Li7Ag32AuF40 (space group P4), (100) surface; r²SCAN; surface energy σ 0.44 J/m²